cubic BAs [F-43m], interstitial P, charge -1, no free-carrier scattering, 1e20 defects/cm³
functional: PBEsol (partly with r2SCAN force constants) + T-matrix and Boltzmann transport
remark: the same calculation in r2SCAN missed its lab check on dopants that give free carriers; from a small supercell, whose images affect the defect strongly
phonon thermal conductivity at 300 K including only the defect's force-constant perturbation and not its mass: 127 W/(m K)

Al2 Cu1 [I4/mcm], vacancy-mediated migration of Zr, replacing aluminum, with an aluminum-site vacancy as its partner
functional: r²SCAN
magnetic moment of Zr at the transition state: 0.0 μB
relaxation volume ΔV_rel at the transition state: 6.2 Å3
minimum Zr-Cu distance at the transition state: 2.69 Å
minimum Zr-Al distance at the transition state: 2.86 Å

Hf1 O4 Si1 [I4₁/amd], P_Si, in the q = +1 charge state
functional: r²SCAN
O Bader charge (mean of 4 atoms, 1.5 Å from defect centre): -1.48 e
Hf Bader charge (mean of 2 atoms, 3.0 Å from defect centre): 2.74 e
O Bader charge (mean of 4 atoms, 3.3 Å from defect centre): -1.48 e
O Bader charge (mean of 5 atoms, 3.5 Å from defect centre): -1.48 e
net atomic charge from Bader analysis for one Si atom 3.6 Å from the center of the defect: 3.19 e
Hf Bader charge (mean of 2 atoms, 3.7 Å from defect centre): 2.74 e

initially bare wurtzite ZnO(101̄0) with 6.0 × 10¹⁴ O cm⁻² each replaced by 2 Cl, removal of one surface atom as ZnCl2(g), 1.34 nm² surface cell
functional: RPBE//r2SCAN+rVV10
remark: not checked against measurements; an upper bound
ΔE_removal at the most favorable site found, with any ligands drawn from the surface: 1.11 eV

amorphous In-Ga-Zn oxide (In:Ga:Zn = 1:3:2), Ga atom (bonded to 4 O; 3.27 Å from the defect) at interstitial H (charge -1; as H on metal; nearest metals Ga at 1.5 Å, Zn at 2.6 Å, Ga at 3.0 Å, Ga at 3.0 Å and Ga at 3.1 Å)
functional: HSE06 on r2SCAN geometries
remark: such values missed their lab check; a learned potential made the glass; usually not the lowest form at this charge
C_Q(⁷¹Ga): -15.4 MHz

(22-43) twin boundary in WC-type WC
functional: r2SCAN + Landauer transport
remark: this method missed its lab check on pure metals' clean boundaries
area-normalized resistance: 8.94 fΩ m²
average reflection probability R: 71.0 %
area-normalized Landauer conductance: 0.07941 ×10¹⁵ S/m²

polar orthorhombic (Pca21) Hf0.5Zr0.5O2 with La on 6.25% of the cation sites and compensating vacancies on 1.56% of the O sites, (001) film at -1% biaxial strain, one quasi-random Hf15Zr15La2O63 cell, uniform polarization reversal through the tetragonal structure
functional: r2SCAN+rVV10
remark: this method missed its lab check; the tetragonal structure is distorted; real films switch at far lower fields
E_c (intrinsic, max. path slope, forward): 17.6 MV/cm
backward-switching intrinsic E_c, from the steepest gradient of the energy–polarization path: 7.5 MV/cm

the aqueous cleavage of the Si-N bond of Si(NHSiH3)2(OH)-NHSiH3 (a cluster model of silicon nitride) by NH2O⁻, 3 further explicit waters, etchant at 1 mol/L, associative path
functional: ωB97M-V/C-PCM//B3LYP-D4
remark: this method missed its lab check
relative Gibbs energy of the pre-reactive complex (25 °C, separated reactants as zero): -24.5 kJ/mol
Gibbs energy of activation Δ‡G for TS1 measured from the isolated reactants (formation of the Si-O bond, 25 °C): 24.6 kJ/mol
Gibbs free energy of the first intermediate (adduct) relative to the separated reactants at 25 °C: 6.6 kJ/mol
relative free energy of the second transition structure (H transfer) at 25 °C, with the sum of the isolated reactants set to zero: 25.2 kJ/mol
second-intermediate free energy referenced to the free reactants (adduct, 25 °C): 25.8 kJ/mol
ΔG(separated reactants → Si-N cleavage TS3) at 25 °C: 29.8 kJ/mol

interstitial H in a non-crystalline In-Ga-Zn mixed oxide (In:Ga:Zn = 1:3:6 by moles of metal), charge +1, hydroxyl O bonded to Ga at 1.93 and 1.98 Å, next O at 2.4 Å from H
functional: r²SCAN
remark: a learned potential made the glass; this method's wavenumbers just missed their lab check
harmonic wavenumber of the O–H stretching mode: 3589 cm⁻¹
bond length d(O-H): 0.975 Å
Bader net charge on hydrogen: 0.61 e

Ta(NMe2)5 adsorbed on hydroxylated monoclinic HfO2(-111), with 2.3 terminal OH and 2.3 bridging OH per nm², intact molecule, surface coverage 0.76 nm^-2
functional: r2SCAN+rVV10
remark: at best metastable, as a reacted form is lower in r2SCAN+rVV10
min. d(Ta–O), adsorbate Ta to surface O: 2.29 Å
O-H(surf)···N hydrogen bond length (shortest, H···N): 1.84 Å
largest Ta-N bond length change, adsorbed minus free molecule: 0.104 Å
largest C-H bond length change, adsorbed minus free molecule: 0.017 Å
largest C-N bond length change, adsorbed minus free molecule: -0.015 Å

Ge [Fd-3m], V on Ge's site at the coherent twin boundary on (111), charge +1
functional: r2SCAN (VASP)
remark: the charge may not stay on the guest
vanadium Bader net charge at the nearest site to the fault plane: 1.0 e
minimum V–Ge separation for the site nearest the fault plane: 2.470 Å
off-center displacement of V at the site closest to the fault plane: 0.01 Å
vanadium Bader net charge away from the fault (bulk-like site): 1.0 e
shortest nearest-neighbour distance d(V–Ge) at a site remote from the fault: 2.468 Å
off-center displacement of V far from the fault: 0.00 Å

Ru(0001)-p(2×2)-O (θ = 1/4, hcp sites), surface Ru atom (bonded to 9 Ru, and to O of the adsorbate; 1.2 Å below the adsorbate-free surface's top heavy atom) beside intact adsorbed acetic acid, areal coverage of 0.99 per square nanometer
functional: r2SCAN+rVV10
smallest bond length d(Ru–Ru): 2.58 Å
longest Ru–Ru bond length: 2.72 Å
Ru–O bond length to the adsorbate: 2.13 Å

hydrogenated amorphous silicon carbonitride (a-SiCN:H, 21 at.% H, Si₄₆N₃₂C₂₆H₂₈ cell), reaction Si-H + NH3 → Si-NH2 + H2 of one molecule with one Si-H bond, attack at Si bearing 1 H and 3 N, leaving H attached to 1 Si, at one 1.49 Å bond selected for a low-energy TS
functional: r2SCAN+rVV10
remark: not checked against measurements; the glass is a bond-switching model; this glass's gap and easiest reactions may be those of defects
ΔE(free molecule + empty glass → pre-reaction complex): -0.52 eV

wurtzite AlN [P63mc], interstitial H next to interstitial N, charge -1, spin 1/2, about Cs symmetry, nucleus: N with 1 H at 1.01 Å and 3 Al at 1.78 to 1.95 Å, part of the defect, 2.0 Å from the atom with the most spin
functional: HSE
remark: this charge is never the stable one
¹⁴N A-tensor eigenvalue of smallest magnitude: 99.0 MHz
principal component of A(¹⁴N) with the second-largest magnitude: 100 MHz
principal ¹⁴N hyperfine coupling constant of largest magnitude: 127 MHz
core contribution to A_iso(¹⁴N): -6.72 MHz

B-Ta2O5 [C2/c], interstitial Ti, with the pure elements as reservoirs
functional: r2SCAN with HSE06 band edges
remark: a lower state may be missing; not checked against measurements
defect formation energy at mid-gap: -6.20 eV
energetically most favorable charge state, Fermi level halfway between VBM and CBM: 4 e

K2Hg7 [P-3m1], r2SCAN structure
functional: LAK
product of bulk resistivity and electron mean free path for current along a, with constant mean free path: 27.6 ×10⁻¹⁶ Ω m²
ρ₀λ product along c (constant mean free path approximation): 25.9 ×10⁻¹⁶ Ω m²
ρ·λ (constant-MFP model, with ρ taken as 3/Tr σ): 27.1 ×10⁻¹⁶ Ω m²